{"compound": "Si(100)-(2×1), with one Cl on each dimer atom", "system": "surface Si atom (bonded to Cl and 2 Si, and to C of the adsorbate; 1.8 Å below the adsorbate-free surface's top heavy atom) beside reacted benzaldehyde (inserted into a surface Si-Si bond), coverage 0.85 per nm²", "method": "HSE06 ΔSCF on r²SCAN+rVV10 geometries", "remark": "its lab check passed, but had no case like this; other products may be lower", "silicon 2p3/2 ionisation energy referred to the adsorbate-free surface's vacuum level after calibration against a single measured line [eV]": 105.92, "ΔBE(Si 2p3/2) vs. the substrate peak [eV]": 0.85}
{"compound": "dried a-SiO2 slab with a free OH coverage of 1.4 nm⁻² and strained Si exposed at the surface", "system": "surface Si atom (bonded to 4 O, and to O of the adsorbate; 1.5 Å below the adsorbate-free surface's top heavy atom) beside intact adsorbed MeOH, surface coverage 0.69 nm⁻²", "method": "PBEsol ΔSCF on r²SCAN+rVV10 geometries", "remark": "its lab check passed, but had no case like this; one small patch, and a learned potential made the glass; the surface is metastable, as it has a lower form", "silicon 2p3/2 ionisation energy referred to the adsorbate-free surface's vacuum level after calibration against a single measured line [eV]": 109.34, "ΔBE(Si 2p3/2) vs. the substrate peak [eV]": 0.76}
{"compound": "amorphous InGaZnO4 with 6.9 OH per nm²", "system": "Si atom (bonded to 3 Cl and Si) of intact adsorbed Si2Cl6, coverage 0.86 per nm²", "method": "PBEsol ΔSCF on r²SCAN+rVV10 geometries", "remark": "its lab check passed, but had no case like this; one small patch, and a learned potential made the glass; the surface is metastable, as it has a lower form; at best metastable, as a reacted form is lower; a bond of the surface opens", "silicon 2p3/2 ionisation energy referred to the adsorbate-free surface's vacuum level after calibration against a single measured line [eV]": 106.98}
{"compound": "gaseous silicon tetrabromide (SiBr4)", "system": "Si atom (bonded to 4 Br), isolated molecule", "method": "PBEsol ΔSCF on r²SCAN+rVV10 geometries", "Si 2p3/2 binding energy (referenced to the vacuum level, calibrated to one measured line) [eV]": 109.48, "ΔE_B(Si 2p3/2) relative to Si bound to 4 H in SiH4(g) [eV]": 2.38}
{"compound": "gaseous (dimethylamino)trimethylsilane (SiMe3(NMe2))", "system": "Si atom (bonded to N and 3 C), isolated-molecule calculation", "method": "HSE06 ΔSCF on r²SCAN+rVV10 geometries", "Si 2p3/2 binding energy (referenced to the vacuum level, calibrated to one measured line) [eV]": 105.88, "ΔE_B(Si 2p3/2) relative to Si bound to 4 H in SiH4(g) [eV]": -1.22}
{"compound": "clean Co(0001)", "system": "Si atom (in ClSi; bonded to Cl, and to 3 Co of the surface) of reacted Si2Cl6 (split into Cl3Si2 (on Co) and 3 × Cl (on Co)), surface coverage 1.19 nm⁻²", "method": "r²SCAN ΔSCF on r²SCAN+rVV10 geometries", "remark": "its lab check passed, but had no case like this; other products may be lower", "Si 2p3/2 core-electron binding energy (CEBE) from E_F on a scale anchored to one measured line [eV]": 99.87}
{"compound": "p(2×2)-O/Ir(111) (0.25 ML, fcc hollow)", "system": "Si atom (in C3H9Si; bonded to 3 C, and to O of the surface) of reacted SiHMe3 (split into C3H9Si (on O) and H (on O)), surface coverage 0.98 nm⁻²", "method": "r²SCAN ΔSCF on r²SCAN+rVV10 geometries", "remark": "its lab check passed, but had no case like this; other products may be lower", "Si 2p3/2 core-electron binding energy (CEBE) from E_F on a scale anchored to one measured line [eV]": 100.82}
{"compound": "β-Si3N4(0001) termination carrying 6.0 NH2 + 6.0 NH per nm²", "system": "Si atom (in C5H15N2Si; bonded to 2 N and C, and to N of the surface) of the adsorbed product of the step N-H* + SiMe2(NMe2)2 → N-SiMe(NMe2)2* + CH4, surface coverage 0.67 nm⁻²", "method": "PBEsol ΔSCF on r²SCAN+rVV10 geometries", "remark": "its lab check passed, but had no case like this; the product may have lower forms", "silicon 2p3/2 ionisation energy referred to the adsorbate-free surface's vacuum level after calibration against a single measured line [eV]": 104.93, "ΔBE(Si 2p3/2) vs. the substrate peak [eV]": 0.38}
{"compound": "bare Ru(0001)", "system": "Si atom (in SiH; bonded to H, and to 3 Ru of the surface; one of 2 alike) of reacted Si2H6 (split into H2Si2 (on Ru) and 4 × H (on Ru)), coverage 0.99 per nm²", "method": "RPBE ΔSCF on r²SCAN+rVV10 geometries", "remark": "its lab check passed, but had no case like this; other products may be lower", "Si 2p3/2 core-electron binding energy (CEBE) from E_F on a scale anchored to one measured line [eV]": 99.42}
{"compound": "gaseous trisilane (Si3H8)", "system": "Si atom (bonded to 3 H and Si; one of 2 alike), isolated-molecule calculation", "method": "PBEsol ΔSCF on r²SCAN+rVV10 geometries", "Si 2p3/2 binding energy (referenced to the vacuum level, calibrated to one measured line) [eV]": 106.48, "ΔE_B(Si 2p3/2) relative to Si bound to 4 H in SiH4(g) [eV]": -0.62}
{"compound": "clean (010) face of orthorhombic NiSi (Pnma, shortest axis b)", "system": "Si atom (bonded to 4 Br) of intact adsorbed SiBr4, surface coverage 0.89 nm⁻²", "method": "PBEsol ΔSCF on r²SCAN+rVV10 geometries", "remark": "its lab check passed, but had no case like this; the thin slab distorts; the surface is metastable, as it has a lower form; at best metastable, as a reacted form is lower", "Si 2p3/2 core-electron binding energy (CEBE) from E_F on a scale anchored to one measured line [eV]": 102.53, "ΔBE(Si 2p3/2) vs. the substrate peak [eV]": 2.77}
{"compound": "OH-terminated GaN(0001) with H2O replacing OH on one in four of the top Ga atoms", "system": "Si atom (in C3H9Si; bonded to 3 C, and to O of the surface) of the adsorbed product of the step O-H* + SiMe3(NMe2) → O-SiMe3* + HNMe2, surface coverage 0.95 nm⁻²", "method": "HSE06 ΔSCF on r²SCAN+rVV10 geometries", "remark": "its lab check passed, but had no case like this; the slab has an unscreened polarization field; the surface is metastable, as it has a lower form; the slab's own field lowers the top's lines by roughly 0.2 eV against the substrate's; the product may have lower forms", "silicon 2p3/2 ionisation energy referred to the adsorbate-free surface's vacuum level after calibration against a single measured line [eV]": 105.33}